Simulation summary

r²SCAN gives Au3 Ga8 Pt1 (Pm3̄m) an average volume per atom of 18.6 A^3/atom.
B3LYP predicts that Al1 As8 In3 O32 Y4 (I4̄2m) has a calculated band-gap energy of 4.61 eV.